Simulation summary

Q: What does B3LYP-D4/C-PCM give for the breaking of the silicon-silicon bond in SiH₂(OH)-Si(SiH₃)₃ (a molecular model of silicon) by the F⁻ ion in water (3 extra explicit H2O, [etchant] = 1 M, associative pathway) (remark: this method missed its lab check; B3LYP-D4 and ωB97M-V disagree, so the saddle may be misplaced)?
A: The Gibbs free energy at 25 °C of the upper point relative to the lower point (points taken from the ωB97M-V barrier) is 78.9 kJ/mol.

Q: What does B3LYP-D4/C-PCM give for the aqueous oxidation of the Si-Si bond of Si(SiH3)F2-SiH3 (a cluster model of silicon) by H2SO5 (3 further explicit waters, etchant at 1 mol/L, its parts already together, multistep oxidation) (remark: this method missed its lab check)?
A: The Gibbs free energy at 25 °C of the upper point relative to the lower point (points taken from the ωB97M-V barrier) is 64.4 kJ/mol.

Q: What does B3LYP-D4/C-PCM give for the aqueous-phase hydrolysis of the Si-O linkage by H₃O⁺ in the SiF₃-OSi(OH)₂F cluster representing SiO₂ (3 extra explicit H2O, [etchant] = 1 M, associative pathway) (remark: this method missed its lab check; probably too high, as the hydronium must stay beside the bond)?
A: The Gibbs free energy at 25 °C of the upper point relative to the lower point (points taken from the ωB97M-V barrier) is 61.5 kJ/mol.

Task: estimate the B3LYP-D4/C-PCM result for the aqueous cleavage of the Ge-Sn bond of Ge(OH)3-SnH3 (a cluster model of GeSn) by HF2⁻ (3 further explicit waters, etchant at 1 mol/L, associative path) (remark: this method missed its lab check).
Answer: Gibbs free energy at 25 °C of the upper point relative to the lower point (points taken from the ωB97M-V barrier) 126.3 kJ/mol

Q: What does B3LYP-D4/C-PCM give for hydrolysis of the Ge–Si bond in the SiGe cluster model Ge(OH)₃-SiH₃ by H2O in aqueous solution (pure water, 3 explicit water molecules added, via the associative pathway) (remark: this method missed its lab check; ωB97M-V's barriers for Ge and SiGe are far above those from measured etch rates)?
A: The Gibbs free energy at 25 °C of the upper point relative to the lower point (points taken from the ωB97M-V barrier) is 184.4 kJ/mol.

Task: estimate the B3LYP-D4/C-PCM result for the aqueous oxidation of the Si-B bond of Si(OH)3-BH3⁻ (a cluster model of boron-doped silicon) by peracetic acid (3 further explicit waters, etchant at 1 mol/L, one-step oxidation) (remark: this method missed its lab check).
Answer: Gibbs free energy at 25 °C of the upper point relative to the lower point (points taken from the ωB97M-V barrier) 79.1 kJ/mol

Q: What does B3LYP-D4/C-PCM give for the aqueous cleavage of the Si-Si bond of SiHF-Si on an edge of a ten-atom cage cut from silicon and capped with H, as on a (100) face (a cluster model of silicon) by OH⁻ (3 further explicit waters, etchant at 1 mol/L, associative path) (remark: this method missed its lab check; rough, as its top isn't a saddle)?
A: The Gibbs free energy at 25 °C of the upper point relative to the lower point (points taken from the ωB97M-V barrier) is 45.3 kJ/mol.

Task: estimate the B3LYP-D4/C-PCM result for the reaction in which aqueous F⁻ cleaves the Si-H bond of SiHF₂-H (3 extra explicit H2O, [etchant] = 1 M, associative pathway) (remark: this method missed its lab check).
Answer: Gibbs free energy at 25 °C of the upper point relative to the lower point (points taken from the ωB97M-V barrier) 96.7 kJ/mol